When Lu3SbS6 in R3 is calculated with r2SCAN+rVV10, the volume is 23.8 A^3/atom.
When Cd2Rb3Br2F5 in I4/mmm is calculated with DFT (r2SCAN), the volume is 21.7 A^3/atom.
When YCCl in C2/m is calculated with r2SCAN+rVV10, the volume is 19.7 A^3/atom.
When Ga2BaTe4 in P4/nbm is calculated with r2SCAN+rVV10, the volume is 34.7 A^3/atom.